First-principles data

When monoclinic NaLiTaNbO6 in C2 is calculated with PBEsol (remark: doubtful: the cell and its end members may not have kept one structure), the energy of mixing from Li2TaNbO6 and Na2TaNbO6 in the C2 structure is -3.119 meV/atom.